Calculated properties

| crystal | case | functional | remark | QCC C_Q for In-115 [MHz] |
|---|---|---|---|---|
| amorphous InGaZnO4 quenched at 270 K/ps | In atom (bonded to 5 O; 3.96 Å from the defect) at interstitial H (charge -1; as H on metal; nearest metals In at 1.8 Å, In at 1.9 Å, In at 2.6 Å, Zn at 3.2 Å and In at 3.6 Å) | HSE06 on r²SCAN geometries | such values missed their lab check, which had only other elements; a learned potential made the glass; usually not the lowest form at this charge | 245 |